Simulation summary

Within r2SCAN meta-GGA, trigonal SrMn3Cu2Bi4 (space group P-3m1) is found to have a ρ_calc of 8.32 g/cm^3, a cohesive energy of 3.02 eV atom⁻¹ and a N(EF) of 0.315 per eV per atom. Within r²SCAN+rVV10, Y2CuInSe4 (space group Cmcm) is found to have a volume of 25 Å3/atom.